Calculations on a neutral O vacancy (site 3 of 3) in Hf3ZrO8 in C2/m (36-atom cell) with HSE06 yield a calculated largest spacing between adjacent energy levels near the Fermi level of 3.183 eV and a calculated energy gap between occupied and unoccupied states of 1.981 eV. Calculations on a neutral vacant phosphorus site (VP) (4-fold site) in AuLiP2 in Cc, No. 9 (32-atom cell) with MGGAC yield a calculated largest spacing between adjacent energy levels near the Fermi level of 0.857 eV and a calculated energy gap between occupied and unoccupied states of 0.000 eV. Calculations on CdAgCsTe2 in I-4m2, No. 119 with HSE06 yield a calculated largest spacing between adjacent energy levels near the Fermi level of 1.783 eV and a calculated energy gap between occupied and unoccupied states of 1.783 eV. With LDA, we obtain for a neutral vacant oxygen site (VO) in PbSrTeO6 in P312, No. 149 (27-atom cell) a calculated largest spacing between adjacent energy levels near the Fermi level of 1.562 eV and a calculated energy gap between occupied and unoccupied states of 1.562 eV. With r2SCAN0, we obtain for neutral gold on the potassium site (AuK) in Au2KCs3P2 in Pm, No. 6 (32-atom cell) (remark: doubtful) a calculated largest spacing between adjacent energy levels near the Fermi level of 1.006 eV. With RS-DDH, we obtain for Zn2Si2As3Sb in C2, No. 5 a calculated largest spacing between adjacent energy levels near the Fermi level of 1.091 eV and a calculated energy gap between occupied and unoccupied states of 1.091 eV. With r2SCANh, we obtain for a lead substitutional on silicon (PbSi) in Au3RbSi in R3, No. 146 (1 in 7) (remark: doubtful) a calculated largest spacing between adjacent energy levels near the Fermi level of 0.405 eV and a calculated energy gap between occupied and unoccupied states of 0.405 eV. With AK13, we obtain for a vanadium substitutional on niobium in rhombohedral NbKO3 (14.3% V) a calculated largest spacing between adjacent energy levels near the Fermi level of 2.751 eV and a calculated energy gap between occupied and unoccupied states of 2.751 eV. Calculations on ordered Ge0.75Si0.25 in Pmmn, No. 59 with GFN1-xTB (tight binding) yield a calculated largest spacing between adjacent energy levels near the Fermi level of 0.202 eV and a calculated energy gap between occupied and unoccupied states of 0.202 eV. With HSE06, we obtain for a neutral W-on-Te antisite (next to 2 Mo and 1 W) in WMo3Se6Te2 in Pm (24-atom cell) a calculated largest spacing between adjacent energy levels near the Fermi level of 0.449 eV and a calculated energy gap between occupied and unoccupied states of 0.000 eV. With r²SCAN, we obtain for LuYLa4O9 in Cm, No. 8 a calculated largest spacing between adjacent energy levels near the Fermi level of 4.336 eV and a calculated energy gap between occupied and unoccupied states of 4.336 eV. With PBEsol, we obtain for Cl substituting for F (site 2 of 6) in Ba2TiOF6 in Cc (1 in 24) a calculated largest spacing between adjacent energy levels near the Fermi level of 3.615 eV and a calculated energy gap between occupied and unoccupied states of 3.615 eV.